{"formula": "orthorhombic HfO2", "sg": "Pca21", "case": "N_O center, Wyckoff 4a site, coordinated by 3 Hf and 1 O, mean neighbour distance 2.21 Å", "xc": "r2SCAN", "m_loc(N), q = +4, PAW-sphere projection [Bohr magnetons]": 0.39, "m_loc(N), q = +2, PAW-sphere projection [Bohr magnetons]": 0.53, "m_loc(N), q = 0, PAW-sphere projection [Bohr magnetons]": 0.54}